## C$_6$H$_8$Cl$_4$N$_4$Pd [P2$_1$/c, #14]
HSE06 results
calculated band gap: 3.09 eV

## PdZnPr$_2$O$_6$ [P2$_1$/c, #14]
HSE06 results
remark: 4f levels left out
calculated band gap: 2.96 eV

## In$_2$PbCaO$_6$ [R3, #146]
HSE06 results
calculated band gap: 2.40 eV

## Fe$_5$WP$_6$O$_{24}$ [P1, #1]
HSE06 results
calculated band gap: 1.93 eV